Calculations on Ga4ScAlAs6 [Cm] with PW91 (remark: doubtful: it includes the strain energy of another functional's geometry) yield an alloy formation enthalpy from the Cm parent compounds Ga₂AlAs₃ and Ga₂ScAs₃ of 4.604 meV atom⁻¹.